First-principles data

PET-MAD-S 1.6+D3(BJ) (machine-learned potential) predicts that AgGaP2S5Se (space group P1, triclinic) has a formation energy from the elements of -0.44 eV/atom.

PET-MAD-S 1.6 (machine-learned potential) predicts that Ga3LaZn (space group I-4m2, tetragonal) has a formation energy from the elements of -0.60 eV/atom.